Simulation summary

## orthorhombic CoP
r²SCAN+D3 results
C33: 343 GPa
C44: 114 GPa
C66: 130 GPa

## wurtzite CdSe
DFT (PBE) results
remark: of the electrons alone, at long wavelengths
refractive index (RI): 2.79
refractive index anisotropy (Δn): 0.0102
expt.: refractive index = 2.5 (single crystal, at 10000 nm), size of the birefringence = 0.019 (single crystal, positive (ne > no))